DFT results

Formula, System, Functional, Remark, Result
an isolated pair of neutral Lu and Tl atoms, "lowest electronic state found, relative to the separate atoms", scalar-relativistic PBE0, "not checked against measurements; lacks spin-orbit coupling, which matters here", interatomic potential at 1.2 Å 132.5 eV; interatomic potential at 1.3 Å 87.93 eV; interatomic potential at 1.4 Å 59.12 eV; interatomic potential at 1.5 Å 39.96 eV; interatomic potential at 1.6 Å 27.03 eV; interatomic potential at 1.8 Å 12.21 eV
single gas-phase pair of neutral Zn and Ta atoms, "lowest electronic state found, relative to the separate atoms", scalar-relativistic MP2, not checked against measurements, interatomic potential at 0.8 Å 427.4 eV; interatomic potential at 0.9 Å 254.2 eV
single gas-phase pair of neutral Kr and Mo atoms, "lowest electronic state found, relative to the separate atoms", scalar-relativistic r²SCAN, not checked against measurements, interatomic potential at 3.5 Å 0.010 eV
single gas-phase pair of neutral Ti and Sn atoms, "lowest electronic state found, relative to the separate atoms", scalar-relativistic Hartree-Fock, not checked against measurements, interatomic potential at 1.2 Å 77.59 eV; interatomic potential at 1.3 Å 53.23 eV; interatomic potential at 1.4 Å 36.33 eV; interatomic potential at 1.5 Å 25.07 eV; interatomic potential at 1.6 Å 17.53 eV; interatomic potential at 1.8 Å 8.881 eV
single gas-phase pair of neutral Y and Mo atoms, "lowest electronic state found, relative to the separate atoms", scalar-relativistic MP2, "not checked against measurements; far from CCSD(T), as second order isn't enough", interatomic potential at 1.5 Å 14.33 eV; interatomic potential at 1.6 Å 6.860 eV
an isolated pair of neutral Tc and Ta atoms, "lowest electronic state found, relative to the separate atoms", scalar-relativistic r²SCAN, not checked against measurements, interatomic potential at 0.8 Å 611.2 eV; interatomic potential at 0.9 Å 357.2 eV; interatomic potential at 1 Å 209.8 eV
single gas-phase pair of neutral Se and Rh atoms, "lowest electronic state found, relative to the separate atoms", scalar-relativistic MP2, "not checked against measurements; far from CCSD(T), as second order isn't enough", interatomic potential at 1.5 Å 10.92 eV
single gas-phase pair of neutral Ti and Cd atoms, "lowest electronic state found, relative to the separate atoms", scalar-relativistic r²SCAN, not checked against measurements, interatomic potential at 0.7 Å 573.6 eV; interatomic potential at 0.8 Å 341.3 eV; interatomic potential at 0.9 Å 213.3 eV